Calculated properties

HSE06 run on MgO (space group Fm-3m), F on O's site next to Ga on Mg's site, in its lowest form at each charge (remark: the pair may not be bound; not checked against measurements) finished: relaxation volume at charge +2, Fermi level at the top of the valence band = 3.8 Å³, relaxation volume in charge state +2 with the Fermi level at the conduction band minimum = 24.5 Å³, lowest (most negative or least positive) strain derivative of the formation energy among defect orientations, (001) biaxial tension, charge state +2, Fermi level at the valence band maximum = -68 meV/%, maximum dE_f/dε over defect orientations for biaxial tensile strain in the (001) plane, q = +2, E_F at the VBM = -28 meV/%, strain derivative of the defect formation energy for uniaxial stress along [110] (tensile strain positive), charge state +2, E_F at the VBM, minimum over defect orientations = -32 meV/%, upper limit over orientations of the formation energy vs. tensile strain slope, uniaxial stress along [110], charge +2, Fermi energy at the valence band edge = -13 meV/%
r²SCAN run on ReAl₆ (space group Cmcm), defect pair of a Re vacancy and O at an interstitial site (remark: probably only metastable against splitting into two defects) finished: relaxation volume in a 224-site supercell = 0.1 Å³, distance from the point-defect atom to the closest aluminum atom = 1.84 Å, offset of the O atom from the centre of the vacant lattice site = 2.37 Å
DD-r2SCAN run on gallium nitride (GaN), defect pair of a N vacancy and substitutional Sc on the Ga site, most favourable atomic arrangement for each defect charge (remark: not checked against measurements) finished: relaxation volume in charge state 0 = 2.4 Å³, slope of the defect formation energy versus biaxial strain in the (001) plane (tensile positive) for charge state 0 = -94 meV/%, lowest slope of formation energy vs. tensile strain among defect orientations, uniaxial stress along [100], charge 0 = -62 meV/%, highest slope of formation energy vs. tensile strain among defect orientations, uniaxial stress along [100], charge 0 = -15 meV/%
RPBE run on bcc iron (space group Im-3m), substitutional Sc impurity (remark: this method missed its lab check) finished: trace of the relaxation volume tensor = 8.2 Å³, dE_f/dε for biaxial strain in the (110) plane, tension positive = -101 meV/%, dE_f/dε (uniaxial stress ∥ [100], tensile ε > 0) = -27 meV/%